Calculated properties

pristine iridium (111) substrate, Cl atom (bonded to 3 Ir of the surface; one of 2 alike) of reacted Cl2 (split into 2 × Cl (on Ir)), coverage 0.98 per nm² by r2SCAN ΔSCF on r2SCAN+rVV10 geometries (remark: other products may be lower) => Cl 2p3/2 core-level binding energy relative to E<sub>F</sub> (calibrated against one experimental peak) 198.79 eV
clean c-TaN(100) with a distorted structure, Cl atom (bonded to Si, and to Ta of the surface) of intact adsorbed SiMe3Cl, coverage 0.65 per nm² by r2SCAN ΔSCF on r2SCAN+rVV10 geometries (remark: its lab check passed, but had no case like this; the thin slab distorts; the surface is metastable, as it has a lower form; the slab is probably too thin, so it may be 0.4 eV off; at best metastable, as a reacted form is lower; the hole is probably overscreened in this small cell) => Cl 2p3/2 core-level binding energy relative to E<sub>F</sub> (calibrated against one experimental peak) 201.36 eV
pristine cobalt (0001) substrate, Cl atom (bonded to 3 Co of the surface; one of 2 alike) of reacted BCl3 (split into BCl (on Co) and 2 × Cl (on Co)), coverage 1.19 per nm² by PBEsol ΔSCF on r2SCAN+rVV10 geometries (remark: its lab check passed, but had no case like this; other products may be lower) => Cl 2p3/2 core-level binding energy relative to E<sub>F</sub> (calibrated against one experimental peak) 198.70 eV
dimerized Si(100) (2×1) with a monolayer of Cl, one on each dimer atom, surface Cl atom (bonded to Ga of the adsorbate; 2.6 Å above the adsorbate-free surface's top heavy atom) beside reacted GaMe3 (split into C2H6ClGa (with Cl from the slab, with no bond to the surface) and CH3 (on Si)), coverage 0.85 per nm² by PBEsol ΔSCF on r2SCAN+rVV10 geometries (remark: its lab check passed, but had no case like this; other products may be lower) => Cl 2p3/2 core-electron binding energy (CEBE) from the adsorbate-free substrate's vacuum level on a scale anchored to one measured line 203.84 eV